compound, space group, system, theory, surface energy [J/m²]
tetragonal ordered Hf0.5Zr0.5N(110), "P4/mmm, tetragonal", 6.8 Å slab, PBE, 1.41
FeB-type TiSi, Pnma, "(100) surface, 12.9 Å film", PBEsol, 2.61